DFT results

Compound & Case & Method & Remark & IIR per cell (E ⊥ surface) [km/mol] \\
\hline
otherwise H-passivated Si(001)-(2×1) surface & band of the antisymmetric Si-H stretch of SiH2 bonded to Ge and Si (one mode per cell) at the reacting site after the step Si2H6(g) → Si2H5* + H* (at the two atoms of one dimer (bare Si and bare Ge)), cell area 2.4 nm² & PBEsol & not checked against measurements; the product may have lower forms & 3.8 \\
a-SiO2 surface at a coverage of 4.1 OH/nm² & band of the antisymmetric C-H stretch of CH3 bonded to N (the lower in wavenumber of 2 such; one mode per cell) at the reacting site after the step O-H* + SiMe3(NMe2) → O-SiMe2(NMe2)* + CH4, cell area 1.5 nm² & rev-vdW-DF2 & not checked against measurements; one small patch, and a learned potential made the glass; the product may have lower forms & 3.5 \\